{"formula": "TaIr2Cu", "sg": "P4/mmm", "case": "on the lattice of TaCo2Cu", "xc": "DFT-PBEsol", "electrical resistivity at 300 K [μΩ cm]": 6.0}
{"formula": "SiSe2", "sg": "P-3m1", "case": "on the lattice of SiS2", "xc": "vdW-DF3-opt2", "lowest optical phonon frequency at Γ (imaginary shown as negative) [cm-1]": 140.9}
{"formula": "Ba2SrRuO6", "sg": "R-3", "xc": "DFT-PBEsol", "remark": "not the ground state", "lowest optical phonon frequency at Γ (imaginary shown as negative) [cm-1]": 50.55}
{"formula": "Sn2S3Te", "sg": "P-3m1", "case": "+1% biaxial strain in the (0001) plane", "xc": "HSE06+D3(BJ)", "calculated min. direct gap [eV]": 1.292, "strain energy [meV/atom]": 2.076, "average in-plane normal stress (+ tensile, − compressive) [GPa]": 1.360}
{"formula": "BaTiN2", "sg": "P4/nmm", "xc": "DFT-PBEsol", "remark": "doubtful", "static εr": 36.3}
{"formula": "CdB2O4", "sg": "Cccm", "xc": "PBEsol+D3(BJ)", "calculated energy band gap [eV]": 3.05}
{"formula": "TiIrZnAl", "sg": "F-43m", "case": "-2% uniaxial strain along [111]", "xc": "PET-OMat-S (machine-learned potential)", "strain energy [meV/atom]": 5.131, "uniaxial stress σ (positive in tension) [GPa]": -5.776}
{"formula": "In2Al2NP3", "sg": "Pmm2", "case": "+1.5% uniaxial strain along [010]", "xc": "GFN1-xTB (tight binding)", "average volume per atom [Å^3/atom]": 21.2}
{"formula": "2H-GaP", "case": "+2.4% biaxial strain in the (10-10) plane", "xc": "PET-OMAD-S (machine-learned potential)", "strain energy [meV/atom]": 11.43, "average in-plane normal stress (+ tensile, − compressive) [GPa]": 3.672}
{"formula": "KBrF2", "sg": "C2/m", "xc": "DFT-PBEsol", "average volume per atom [Å^3/atom]": 23.9}
{"formula": "K2TeSOF4", "sg": "Cm", "xc": "DFT-r2SCAN", "static εr": 5.7}
{"formula": "Ag2InAlTe2Se2", "sg": "P1", "xc": "DFT-HSE06", "D_calc [g/cm^3]": 5.443, "average nearest-neighbor distance [Å]": 2.559, "cell parameter a [Å]": 6.270, "b lattice parameter [Å]": 6.277, "lattice parameter c [Å]": 7.353, "Te-site bond length averaged over the 4 nearest neighbours [Å]": 2.756}
{"formula": "CoIn4", "sg": "I4/mmm", "xc": "TM", "calculated energy band gap [eV]": 0.00}
{"formula": "ZrTiPt2Si2", "sg": "P-4m2", "case": "-2.4% biaxial strain in the (100) plane", "xc": "MS1", "calculated min. direct gap [eV]": 1.334}
{"formula": "AgHg2AlS4", "sg": "I-42m", "xc": "DFT-r2SCAN", "remark": "doubtful: two programs disagree under PBEsol", "directionally averaged lattice thermal conductivity κL at 300 K [W m⁻¹ K⁻¹]": 0.564, "κph(300 K) perpendicular to the c axis [W m⁻¹ K⁻¹]": 0.604, "lattice thermal conductivity parallel to c (300 K) [W m⁻¹ K⁻¹]": 0.485, "directionally averaged lattice thermal conductivity at 300 K without isotope scattering [W m⁻¹ K⁻¹]": 0.565}
{"formula": "NiCuIn", "sg": "F-43m", "xc": "DFT-r2SCAN", "near-Fermi-level density of states (DOS, window half-width ≈ 0.2 eV) [states/eV per atom]": 0.505, "mean Fermi velocity ⟨vF⟩ [10⁵ m/s]": 7.463, "directionally averaged bare plasma frequency [eV]": 7.120, "orientation-averaged ρλ product [10⁻¹⁶ Ω m²]": 7.883}
{"formula": "SrCuZnGa2", "sg": "I-4m2", "xc": "rVV10", "average volume per atom [Å^3/atom]": 20.5}
{"formula": "SnGe5N8", "sg": "F-43m", "case": "-0.8% biaxial strain in the (001) plane", "xc": "DFT-r2SCAN", "average volume per atom [Å^3/atom]": 10.4}
{"formula": "TiCrMo", "sg": "Imma", "xc": "DFT-r2SCAN", "average volume per atom [Å^3/atom]": 15.0}
{"formula": "Cd2MgS2Te", "sg": "P3m1", "xc": "DFT (LDA)", "remark": "doubtful: the gap is so narrow that the bands may be crossed or inverted", "calculated min. direct gap [eV]": 0.073}
{"formula": "LaLuY2O6", "sg": "Pm", "xc": "DFT-PBEsol", "calculated energy band gap [eV]": 3.94}
{"formula": "WSe3", "sg": "Im-3", "case": "-3% biaxial strain in the (001) plane", "xc": "MACE-MPA-0 (machine-learned potential)", "average volume per atom [Å^3/atom]": 22.2}
{"formula": "AgAl3As2Se2", "sg": "P-4m2", "xc": "PET-OMAD-S (machine-learned potential)", "formation enthalpy [eV per atom]": -0.49}
{"formula": "V4Se3S5", "sg": "Cm", "xc": "PBEsol+DMFT", "maximum long-time d-shell magnetic moment in the paramagnetic phase [μ_B]": 0.624, "highest instantaneous on-site magnetic moment of the d electrons [μ_B]": 1.882, "quasiparticle mass renormalisation": 1.532}